Calculated properties

Formula	Symmetry	Functional	States at the Fermi level per eV per atom of its element (V 3d)	States at the Fermi level per eV per atom of its element (Ge 4s)	States at the Fermi level per eV per atom of its element (Ge 4p)	States at the Fermi level per eV per atom of its element (Sb 5s)	States at the Fermi level per eV per atom of its element (Sb 5p)
V6GeSb	Pm-3, cubic	r2SCAN meta-GGA	1.22	0.008	0.083	0.007	0.086